r²SCAN gives a Ga atom (bonded to 4 O at 1.81 to 1.87 Å) (the 2nd highest in coupling of 3 such) in amorphous In-Ga-Zn oxide (In:Ga:Zn = 2:3:1) (defect-free, quenched sample 7) (remark: such values missed their lab check; a learned potential made the glass) a quadrupole interaction constant C_Q of the ⁷¹Ga nucleus of -5.9 MHz and a quadrupolar asymmetry parameter η_Q of 0.72.

harmonic transition-state theory on optB88-vdW//rev-vdW-DF2 gives the Rh(CH2CHCH2)(CO)2* → Rh(CO)2* + CH2CHCH2* step on a mixed Al/Rh-terminated RhAl(110) slab carrying 4.0 co-adsorbed C2H5 per nm² (cell cross-section 1.01 nm^2) (remark: the same calculation in rev-vdW-DF2 missed its lab check on clean surfaces' barriers; DFT didn't follow the whole path; may be too fast, as any rise to the separated fragments isn't counted) a log10(reaction probability per collision from the gas) at 300 °C, site blocking by the layer ignored of 0.0.

r²SCAN predicts that an O atom (bonded to 1 In, 1 Ga and 2 Zn; 3.51 Å from the defect) at interstitial H (charge -1; as a hydroxyl; nearest metals Zn at 2.4 Å, Zn at 2.6 Å, Ga at 2.7 Å, In at 2.7 Å and In at 3.0 Å) in amorphous In-Ga-Zn-O (In:Ga:Zn = 3:2:1) (remark: not checked against measurements; a learned potential made the glass; metals trap two of the electrons, and in HSE06 such forms are almost never as stable as charge +1; includes a lasting rearrangement of the glass; without the cell's charged background, about 0.2 eV higher per unit of positive charge; with the core hole its sign may differ) has an O 1s binding energy shift in the initial-state approximation, relative to the O mean in the pristine film of -0.02 eV and an initial-state O 1s core-level shift (CLS) from the same atom's binding energy in the pristine structure of -0.23 eV.

r²SCAN predicts that Zn on Si's site next to interstitial Cr in diamond cubic Si (space group Fd-3m) (in its lowest form at each charge) has a relaxation volume ΔV_rel of the 0 charge state of 7.4 Å3, a minimum dE_f/dε over defect orientations for biaxial tensile strain in the (001) plane, charge state 0 of -75 meV/%, a largest (most positive or least negative) strain derivative of the formation energy among defect orientations, (001) biaxial tension, q = 0 of -20 meV/%, a rate of change of the formation energy with uniaxial-stress tensile strain along [110], q = 0, lowest value over orientations of -46 meV/% and a highest slope of formation energy vs. tensile strain among defect orientations, uniaxial stress along [110], charge 0 of 15 meV/%.

r2SCAN on HSE06 geometries gives a silver dopant on a hafnium site (AgHf) in monoclinic hafnium oxide (space group P21/c, #14) (charge -2, spin 1/2, about C1 symmetry, nucleus: O with 3 Hf at 2.13 to 2.19 Å and 1 Ag at 2.23 Å, 2.23 Å from the atom with the most spin) a C_Q(¹⁷O) of -1.55 MHz and a site spin magnetisation (Voronoi-cell integration) of 0.117 electrons.

transition-state theory on rev-vdW-DF2//r2SCAN+rVV10 predicts that the etch step (*O)Si(CH3)3 + HF(g) + H2O(g) → *OH + H2O(g) + SiF(CH3)3(g) (HF breaking the last Si-O back bond, with H2O as the proton's relay) on α-cristobalite SiO2(101) with 4.9 single silanols per nm² (1.63 nm² cell) (remark: r2SCAN+rVV10 missed its lab check on barriers) has a log10 of the rate constant in s⁻¹ for reaction from the adsorbed state at 25 °C of -12.5, a log10 of the rate constant in s⁻¹ for reaction from the adsorbed state at 250 °C of -2.1 and a log10 of the rate constant in s⁻¹ for reaction from the adsorbed state at 600 °C of 3.4.

DD-PBE0 on HSE06 geometries predicts that Sn on Hf's site in HfSiO4 (space group I41/amd) (charge -1, spin 1/2, about D2d symmetry, nucleus: O with 1 Si at 1.61 Å, 1 Hf at 2.08 Å and 1 Sn at 2.39 Å, 2.39 Å from the atom with the most spin, mean of 4 alike) (remark: this charge is never the stable one) has an a_iso(¹⁷O) of -27.6 MHz, an anisotropic part b of the ¹⁷O hyperfine interaction (A∥ = a_iso + 2b) of -6.43 MHz, a C_Q(¹⁷O) of -3.22 MHz and a site spin magnetisation (Voronoi-cell integration) of 0.044 electrons.

r2SCAN+rVV10 predicts that a surface Zr atom (bonded to 6 O, and to O of the adsorbate; 1.1 Å below the adsorbate-free surface's top heavy atom) beside the adsorbed product of the step O-Hf(C5H5)(NMe2)2* + H2O → O-Hf(C5H5)(NMe2)(OH)* + HNMe2 (earlier: HfCp(NMe2)3 binds at O-H and loses NMe2 as HNMe2) on hydroxylated (001) surface of monoclinic ZrO2 with 7.5 bridging OH groups per nm² (θ = 0.93 nm⁻²) (remark: the product may have lower forms) has a shortest Zr-O bond distance of 2.02 Å, a longest Zr–O bond length of 2.29 Å and a Zr(surface)-O(adsorbate) bond distance of 2.27 Å.

rev-vdW-DF2 predicts that CH3CHO on η2-CuAl(001), Al/Cu termination, axes chosen so that b < c < a has a ΔZPE of adsorption of 0.05 eV, a net Bader charge of the adsorbate of -1.40 e, a work function shift on adsorption at 1 adsorbate per 1.23 nm² of 0.27 eV and a largest harmonic frequency of the adsorbed species of 2990 1/cm.

ωB97M-V//ωB97X-D3(BJ) predicts that the gas-phase dissociative electron attachment e⁻ + BMe2(NC4H8) → BMe(NC4H8) + CH3⁻ (ligand: pyrrolidino) (remark: not checked against measurements) has a thermodynamic threshold energy at 0 K of 4.43 eV.

PBEsol ΔSCF on r2SCAN+rVV10 geometries gives an F atom (in F5W; bonded to W; F-W 1.89 Å; one of 4 alike) of the adsorbed product of the step WF6 → WF5* + F* on clean GaAs(110) surface (θ = 0.74 nm⁻²) (remark: not checked against measurements; the product may have lower forms; less sure, as electrons probably drifted into a level that the hole pulls down) an E_B(F 1s) − E_B(F 1s, F bonded to W in WF6 gas) of -3.29 eV.

PBEsol ΔSCF on r2SCAN+rVV10 geometries predicts that a C atom (bonded to 3 H and N; one of 8 alike) of intact adsorbed Hf(NMe2)4 on bare Rh(111) (coverage 1.01 per nm²) (remark: not checked against measurements) has a core-level C 1s binding-energy shift (relative to C bonded to 3 H and N in gaseous Hf(NMe2)4, a mean over 8 such atoms, after adding the adsorbate-free surface's work function) of -0.34 eV.

HSE06 on r2SCAN geometries predicts that a Ga atom (neighbours O at 1.80, 1.87 and 1.88 Å; H at 1.61 Å; nearest metal Zn at 2.88 Å; 1.61 Å from the defect) at interstitial H (charge -1; as H on metal; nearest metals Ga at 1.6 Å, In at 2.1 Å, In at 2.9 Å, Zn at 3.4 Å and Ga at 3.7 Å) in amorphous In-Ga-Zn-O (In:Ga:Zn = 2:1:3) (remark: such values missed their lab check; a learned potential made the glass; usually not the lowest form at this charge; includes a lasting rearrangement of the glass) has a quadrupole interaction constant C_Q of the ⁷¹Ga nucleus of -9.9 MHz and a quadrupolar asymmetry parameter η_Q of 0.62.

rev-vdW-DF2 predicts that an ordered monolayer of the thiol C11H22S (R-SH → RS* + ½ H2, R = undec-10-enyl) on bare Co(0001) (3.81 molecules per nm², 1 per cell) (remark: this kind of calculation missed its lab check; such tilts were far too large) has a cant angle of the chains from the surface normal of 48 deg.

transition-state theory on RPBE with r2SCAN+rVV10's prefactor gives a single Hf adatom at a close-packed step on the Pt(100) surface (remark: the same calculation in r2SCAN+rVV10 missed its lab check on barriers; the adatom is metastable, as it's lower once it enters or rearranges the surface) an adatom jump rate per path on the terrace at 25 °C of 1.1e-13 s⁻¹, an adatom jump rate per path on the terrace at 100 °C of 1.3e-08 s⁻¹, an adatom jump rate per path on the terrace at 250 °C of 0.0086 s⁻¹ and an adatom jump rate per path on the terrace at 400 °C of 14 s⁻¹.

r²SCAN predicts that Cu at the Ir(111)/N-terminated wurtzite AlN(000-1) coincidence interface (A = 0.77 nm² per solute, coincidence lattice of 4:3 surface meshes, azimuthal rotation 30°, AlN strained by 1% and 1%) (remark: this method missed its lab check; an idealized interface, with no sites tried inside the AlN; the fracture surfaces are metastable; includes a transfer of charge that parted faces wouldn't have) has a Rice-Wang change in work of separation per solute atom, solute on the AlN fracture surface (negative if embrittling) of 0.14 eV and a segregation-induced change in W_sep per unit area (solute staying on the AlN fracture surface) of 0.03 J/m2.

RPBE gives ordered Mg-for-W substitution (1 per 16 W sites) in tungsten (space group Im-3m, #229) (neutral W15Mg supercell, space group Pm-3m, uniaxial tension along [100], transverse stresses relaxed) (remark: not checked against measurements; earlier instabilities weren't tested) an ideal tensile strength (first maximum of the true stress) of 23.7 GPa, an engineering strain at the peak of the tensile stress–strain curve of 15 % and a solute-induced relative change in the host's ideal strength in tension of -13.6 %.

HSE06-D3(BJ)//r2SCAN+rVV10 predicts that the etch step (*N)3Si(NH2) + HF(g) + H2O(g) → (*N)2SiF(NH2) + *NH + H2O(g) (HF breaking the Si-N back bond, with H2O as the proton's relay) on β-Si3N4(10-10) surface with 4.5 NH2 groups and 4.5 NH groups per nm² (supercell cross-section 1.32 nm²) (remark: not checked against measurements) has an overall reaction energy (isolated reactants to isolated products) of -0.38 eV and a net energy change from separated reactants to separated products at the best site located of -0.63 eV.

HSE06 on r2SCAN geometries gives a hydroxyl's O at interstitial H (charge -1; with two electrons trapped on metals) in InGaZnO4 in a low-density amorphous state at 4.75 g/cm³ (remark: such values missed their lab check; a learned potential made the glass; some sites may ionize in a larger cell; some sites aren't minima in HSE06; some sites include a lasting rearrangement of the glass; most sites are probably less stable than at charge +1) a mean abs(C_Q) of ¹⁷O over 34 sites of 6.16 MHz, a minimum magnitude of the ¹⁷O quadrupolar coupling constant C_Q over 34 sites of 4.14 MHz, a largest absolute ¹⁷O quadrupole coupling constant C_Q among 34 sites of 7.87 MHz and a standard deviation (1σ) of the magnitude of the ¹⁷O quadrupolar coupling constant C_Q over 34 sites of 0.81 MHz.

ωB97M-V/SMD//B3LYP-D4 with no outer waters predicts that the aqueous conversion of [In(C6H5N3)2(H2O)4]³⁺ (octahedral, singlet, ligand bound by 2 ring N, protonated at ring N ×2) to [In(C6H5N3)2(H2O)5]³⁺ (pentagonal bipyramidal, singlet, ligand bound by 2 ring N, protonated at ring N ×2) (balanced by liquid water; ligand, in any protonation state: benzotriazole) (remark: not checked against measurements) has a ΔG° at 25 °C of 19.1 kJ mol⁻¹.

optB88-vdW//rev-vdW-DF2 gives CH3CH(ads) → CH2CH(ads) + H(ads) on Al/Cu-terminated θ-CuAl2(101) (remark: not checked against measurements) an energy of reaction with all species adsorbed separately of 0.05 eV.

r2SCAN molecular dynamics predicts that the recoil ejection of F from the surface of MgO(100) with 2 F substituted for each O at 2.8 per nm², from the bare surface (F atom 2.01 Å below the topmost atom, with 4 F-Mg bonds to the surface, 17.41 eV recoil along the outward surface normal, 1.41 nm² cell, 0 K, single trajectory) has a potential energy gained by the system at time 37.01 fs of 7.92 eV, a potential energy gained by the system at time 44.47 fs of 9.05 eV, a potential energy gained by the system at time 53.44 fs of 9.48 eV and a potential energy gained by the system at time 61.58 fs of 9.70 eV.

r2SCAN+rVV10 on rev-vdW-DF2 geometries predicts that an ordered monolayer of the carboxylic acid C12H22O2 (R-COOH → RCOO* + H*, R = undec-10-enyl, H* on a surface anion) on unpassivated (10-10) face of wurtzite ZnO (Γ = 2.98 molecules nm⁻², 1/cell) (remark: not checked against measurements) has a monolayer formation energy per molecule from the uncoated substrate and the vapor (negative values favorable) of -3.30 eV.

r2SCAN+rVV10 gives a surface Mo atom (bonded to H and 10 Mo, and to Al of the adsorbate; level with the adsorbate-free surface's top heavy atom) beside the adsorbed product of the step AlHMe2 → AlMe2* + H* on pristine molybdenum (110) substrate (θ = 0.89 nm⁻²) (remark: the product may have lower forms) a length of the Mo–H bond of 1.90 Å, a minimum Mo–Mo bond length of 2.64 Å, an upper end of the Mo–Mo bond-length range of 3.25 Å and a Mo(surface)-Al(adsorbate) bond distance of 2.79 Å.